{"compound": "monoclinic ScNbS₄", "space_group": "P2/m", "system": "+2.25% biaxial strain in the (100) plane", "method": "DFT-LDA", "calculated band gap [eV]": 0.0}